Simulation summary

CuCdO2 (space group P3m1), +2.4% uniaxial strain along [0001] | DFT (PBEsol) | spin polarization P close to the Fermi level -29.44 % | strain energy 2.485 meV atom⁻¹ | σ_uniaxial (tensile > 0) 2.542 GPa
AuCoSe2 (space group Amm2) | DFT (PBEsol) | spin polarization P close to the Fermi level -31.87 %
ErSb (space group Fm-3m), on the lattice of ErAs | TPSS | spin polarization P close to the Fermi level -93.24 % | highest spin magnetic moment among all atomic sites 2.658 μB; vs observed: unstrained ErSb (rock salt): ordered moment = 7 μB (for Er)
Al4Eu (space group I4/mmm) | DFT-LDA (remark: doubtful) | spin polarization P close to the Fermi level 28.08 %
VCuKN2 (space group P-4m2), -0.5% biaxial strain in the (001) plane | DFT (PBEsol) (remark: doubtful) | spin polarization P close to the Fermi level 24.46 % | highest spin magnetic moment among all atomic sites 0.738 μB
CuO2 (space group Fd-3m) | DFT (PBEsol) (remark: doubtful: the average over energy may be far from the value at the Fermi level itself, and can even change the other way) | spin polarization P close to the Fermi level 59.66 %
Re2La3O10 (space group C2/m) | DFT (PBE) | spin polarization P close to the Fermi level 8.52 % | highest spin magnetic moment among all atomic sites 0.238 μB
Co3Pt2Cu3Al8 (space group Pmm2) | vdW-DF-C09 (remark: doubtful: the smearing may have much effect on the result) | spin polarization P close to the Fermi level 0.63 % | highest spin magnetic moment among all atomic sites 0.341 μB
Sc2MnS4Cl2 (space group I4/mmm), +2.25% shear strain between [110] and [001] | DFT (PBE) (remark: doubtful: the average over energy may be far from the value at the Fermi level itself, and can even change the other way) | spin polarization P close to the Fermi level 93.20 %
VSnSe4, sheet, +2% uniaxial strain in its plane, at right angles to a shortest lattice vector, other dimensions held | DFT (PBEsol) (remark: doubtful) | spin polarization P close to the Fermi level 35.41 % | highest spin magnetic moment among all atomic sites 0.686 μB
VS2, freestanding sheet, on the lattice of VSe2 | DFT (PBEsol) | spin polarization P close to the Fermi level 2.00 %
Cr2CoGa (space group Fm-3m) | DFT (PBE) | spin polarization P close to the Fermi level 60.68 %